Simulation summary

OH adsorbed on CO-precovered Ir(211) with 9.1 CO per nm², slab area 1.09 × 10⁻¹⁴ cm² per cell / rev-vdW-DF2 / minimum adsorbate–surface O–Ir distance: 1.93 Å / adsorbate O–H bond length: 0.98 Å